1. Ga2O3 with an amorphous structure, Ga atom (neighbours O at 1.84, 1.84 and 1.86 Å; H at 1.56 Å; nearest metal Ga at 3.04 Å; 1.56 Å from the defect) at an O vacancy holding one H (charge 0; as H on metal; the missing O was bonded to 4 Ga; nearest metals Ga at 1.7 Å, Ga at 2.2 Å, Ga at 2.2 Å, Ga at 2.3 Å and Ga at 3.4 Å): HSE06 on r²SCAN geometries (remark: not checked against measurements; a learned potential made the glass; this method's Ga and In couplings were 30 to 70% too small in two measured radicals; the isotropic part lacks core polarization; this form is never the stable one in HSE06) A_iso(⁶⁹Ga) 164 MHz, ⁶⁹Ga principal hyperfine coupling (smallest in magnitude) 155 MHz, gallium-69 principal hyperfine parameter A of intermediate magnitude 156 MHz, largest-magnitude principal component of the gallium-69 hyperfine interaction 179 MHz